Task: estimate the LDA result for a neutral Ni vacancy (site 1 of 3) in MoNi7 (P-6m2) (24-atom cell).
Answer: density of states within about 0.4 eV of the Fermi level 1.368 states/eV per atom